First-principles data

Formula & Symmetry & Case & Method & Remark & Result \\
\hline
CoSi₂ & Fm3̄m & (210)-oriented surface, outer planes as cut: Co/Si2/Co/Si2 at depths of 0.0/0.6/1.2/1.8 Å & RPBE//rev-vdW-DF2 & not checked against measurements & surface formation energy (at mid-range chemical potentials) 2.06 J/m^2 \\
amorphous SiO2 with 4.1 OH per nm² & - & etch step (*O)SiF3 + SF4(g) → *OSF3 + SiF4(g) (SF4 breaking the last Si-O back bond; once the site has reacted with 2 HF), at the Si that starts bonded to F at 1.56, F at 1.57, F at 1.57 and O at 1.60 Å, whose 1.60 Å bond breaks, 1.45 nm² cell & HSE06-D3(BJ)//r²SCAN+rVV10 with a ωB97M-V cluster correction & r2SCAN+rVV10 missed its lab check on barriers; a better way to the gas may need less; one patch of a glass that a learned potential made; one site of one small amorphous model; the surface is metastable, as it has a lower form & overall reaction barrier, taken as the greatest climb from any state to a later one on the energy profile including desorption 0.82 eV \\
AbBcA BaCcB configuration of double-layer In₂S₃ (α-In₂Se₃ structure type, outer cations tetrahedral, inner cations octahedral) & - & notation starts at the bottom, capitals mark anions, subject to a perpendicular field D/ε0, positive when directed upward, structure kept fixed, step is the potential change from the lower vacuum to the upper, net of the bare applied-field drop & rev-vdW-DF2 & not checked against measurements & dipole potential step at E_ext = -2 V/nm -3179.5 mV; dipole potential step at E_ext = -1 V/nm -1584.0 mV; dipole potential step at E_ext = -0.4 V/nm -627.0 mV; dipole potential step at E_ext = 0 V/nm 10.9 mV; dipole potential step at E_ext = 0.4 V/nm 648.8 mV; dipole potential step at E_ext = 1 V/nm 1605.8 mV \\
amorphous InGaZnO4 (cooled at 270 K/ps) & - & O atom (bonded to 2 In, 1 Ga and 1 Zn at 1.94 to 2.23 Å), defect-free, quenched sample 3 & r²SCAN & such values missed their lab check; a learned potential made the glass & ¹⁷O C_Q 3.76 MHz; EFG asymmetry parameter η 0.45 \\
the gas-phase dissociation SiMe⁻ → Si⁻ + CH3 & - & - & ωB97M-V//ωB97X-D3(BJ) & not checked against measurements & D(0 K) 2.45 eV \\
the reaction CHOH* → CH* + OH* on Si-terminated PtSi(011) (axes b < a < c) & - & - & r²SCAN+rVV10//rev-vdW-DF2 & not checked against measurements; the surface itself rearranges & energy of reaction with all species adsorbed separately -1.21 eV \\
V_O near the SiO₂/4H-SiC(11̄00) interface & - & at a depth of 4.6 Å in amorphous SiO₂ from interface 2, 2-fold coordinated by Si & HISS & one site in one model; not converged with the cell's size; the same calculation in HSE06 missed its lab check & defect level (+2/+1) above EV of 4H-SiC 2.11 eV \\
monoclinic HfO₂ & - & N–N complex (Nᵢ–Nᵢ), charge +2, at a 3-fold site of O, C1 symmetry, local vibrational mode: the 4th highest of 4 & r²SCAN & its lab check passed, but had no case like this & ¹⁴N → ¹⁵N isotope shift of the harmonic frequency with both defect N atoms substituted -15.2 cm-1 \\
amorphous In-Ga-Zn oxide (In:Ga:Zn = 1:3:6) & - & Zn atom (bonded to 4 O; to 5 O without the defect; 2.31 Å from the defect) at an O vacancy (charge 0; the missing O was bonded to 2 Ga and 1 Zn; nearest metals Ga at 1.3 Å, Ga at 1.7 Å, Zn at 2.3 Å, Ga at 3.1 Å and Zn at 3.1 Å) & r²SCAN & not checked against measurements; a learned potential made the glass; with the core hole its sign may differ & initial-state ΔBE(Zn 1s) vs. the Zn mean in the defect-free film 0.51 eV; initial-state Zn 1s core-level shift (CLS) from the same atom's binding energy in the pristine structure 0.41 eV \\
NH₃ on acac-precovered Ru(0001) (2.5 acac/nm²) & - & 1.59 nm² cell, acac: acetylacetonate & optB88-vdW//rev-vdW-DF2 & the same calculation in rev-vdW-DF2 missed its lab check on clean surfaces & energy of adsorption (negative = exothermic) -1.51 eV \\
AlY₂Ge₃ & Pnma & r2SCAN-optimized geometry with lattice parameters b < a < c & HSE06 & - & Fermi velocity averaged over the Fermi surface 5.43 ×10⁵ m/s \\
bare Rh(111) surface & - & C atom (in C2H6N; bonded to 3 H and N; one of 2 alike) of reacted Ta(NMe2)5 (split into C8H24N4Ta (on Rh) and C2H6N (on Rh)), surface coverage 1.01 nm⁻² & r²SCAN ΔSCF on r²SCAN+rVV10 geometries & not checked against measurements; other products may be lower & C 1s binding energy plus the adsorbate-free surface's work function, minus the 1s binding energy of C bonded to 3 H and N in gas-phase Ta(NMe2)5 -0.28 eV; initial-state part of the C 1s shift (relative to C bonded to 3 H and N in gaseous Ta(NMe2)5, after adding the adsorbate-free surface's work function) 2.13 eV; final-state (screening) part of the C 1s shift (relative to C bonded to 3 H and N in gaseous Ta(NMe2)5, after adding the adsorbate-free surface's work function) -2.41 eV \\
AlCu & C2/m & Cu_Al-V_Al pair, β = 125° & r²SCAN & this method missed its lab check on diffusion in compounds; its lowest form is Cu vacancy plus 2 × Cu on Al's site & effective formation energy at 300 °C and exact stoichiometry 1.35 eV \\
scandium-doped bulk AlN in the graphite-like hexagonal phase (sheets held planar, 50% doping on a cation basis, dopants filling neighboring sheets one by one) & - & unstrained Al₂₄Sc₂₄N₄₈ supercell & HSE06 on r²SCAN+rVV10 geometries & not checked against measurements & total energy relative to the wurtzite structure -31.9 meV per formula unit \\
hexagonal CdSe & - & substitutional B impurity at the Se site (B_Se) & DD-RSH-CAM & spin-orbit coupling matters here, and is left out & transition level ε(3+/0) measured from the VBM 1.26 eV; transition level ε(3+/0) measured down from the CBM 0.84 eV; transition level ε(0/-) measured from the VBM 1.55 eV; transition level ε(0/-) measured down from the CBM 0.56 eV \\
amorphous Ga2O3 & - & Ga atom (bonded to 4 O at 1.81 to 1.90 Å) (the higher in coupling of 2 such), defect-free, quenched sample 1 & r²SCAN with semicore states & such values missed their lab check; a learned potential made the glass & ⁷¹Ga QCC (C_Q) 24.2 MHz \\
TiSrO₃ & Pm3̄m & cubic perovskite structure, in tension along [110], other stresses relaxed & GGA-PBEsol & in r2SCAN the structure is unstable, or nearly so, even before it's strained & true stress σ at a tensile strain of 45% 53.7 GPa; true stress σ at a tensile strain of 47.5% 53.0 GPa \\
short-circuited Mo(110)/Pca2_1-Hf₀.₅Zr₀.₅O₂(001)/Mo(110) heterostructure & - & 8 cation planes thick, ordered alloy, bcc Mo strained to fit the film, abrupt single-domain model, polarization counted from cubic fluorite, with 1/2 O added for each outermost cation at its top interface, at the top electrode & LDA on r²SCAN+rVV10 geometries & the same calculation in r2SCAN+rVV10 missed its lab check; includes any change in the interface's bonding & Φn(P away from electrode) − Φn(P toward electrode) -0.08 eV \\
RuCl⁺ + H + 2e⁻ channel in electron ionization of gaseous RuHCl & - & - & r²SCAN-D4//ωB97X-D3(BJ) & not checked against measurements; a ground state's spin is unsure & thermodynamic energy threshold E_thr at 0 K 10.63 eV \\
gas-phase ligand-exchange TS for MoF₅ + BH₃ → MoHF₄ + BH₂F & - & doublet path, step 2 of 2 & ωB97X-D3(BJ) & - & distance between the Mo and F atoms whose bond is broken in the reaction 2.66 angstrom; molybdenum-fluorine bond order from Mayer analysis for the bond that the reaction breaks 0.12; distance between the B and H atoms whose bond is broken in the reaction 2.20 angstrom; boron-hydrogen bond order from Mayer analysis for the bond that the reaction breaks 0.04; separation of the molybdenum and hydrogen atoms between which the reaction forms a bond 1.67 angstrom; Mayer bond order (MBO) of the Mo–H bond created during the reaction 0.92 \\
amorphous In-Ga-Zn-O (In:Ga:Zn = 1:2:1) & - & O atom (bonded to 3 In; to 4 In without the defect; 3.28 Å from the defect) at an O vacancy holding one H (charge -1; as H on metal; the missing O was bonded to 3 In and 1 Ga; nearest metals Ga at 2.3 Å, In at 2.3 Å, In at 2.4 Å, In at 2.5 Å and Zn at 3.1 Å) & HSE06 on r²SCAN geometries & such values missed their lab check; a learned potential made the glass; it may ionize in a larger cell; metals trap two of the electrons, and in HSE06 such forms are almost never as stable as charge +1; includes a lasting rearrangement of the glass & ¹⁷O C_Q 2.70 MHz \\
[W(OH)₃(H₂O)₃]+ in water & - & distorted octahedral, triplet & ωB97M-V/SMD//B3LYP-D4 with no outer waters & - & W IAO atomic charge 1.77 e; mean IAO charge of the hydroxo ligands -0.47 e; average net charge per water ligand from IAO population analysis 0.21 e; most positive H atomic charge (IAO) 0.450 e; atomic spin population of tungsten 1.89 \\
*CH₂NH → *CH₂N + *H on t-MoSi₂(112) (tetragonal phase, Si-terminated) & - & - & harmonic transition-state theory on rev-vdW-DF2 & this method missed its lab check on barriers & log₁₀ of the forward rate constant kf (s⁻¹) at 200 °C 1.6; log₁₀ of the forward rate constant kf (s⁻¹) at 300 °C 3.5; log₁₀ of the forward rate constant kf (s⁻¹) at 400 °C 4.9; log₁₀(k_−1/s⁻¹), reverse step, per site with θ = 1 for each reacting adsorbate, T = 300 °C 1.4; log10 of the reactive sticking coefficient at 300 °C -0.1 \\
an adatom of Cu on free-standing monolayer 2H-MoS2 & - & - & rev-vdW-DF2 & not checked against measurements & E_f(q = 0), μ_Cu = μ(fcc Cu) 2.19 eV \\